{"compound": "aqueous [Ba(H2O)9]²⁺", "system": "capped square antiprismatic, singlet", "method": "B3LYP-D4/C-PCM with 12 explicit outer waters", "mean bond length from Ba to water [Å]": 2.904, "mean number of hydrogen bonds donated to the outer waters": 16.5, "mean number of hydrogen bonds accepted from the outer waters": 7.5}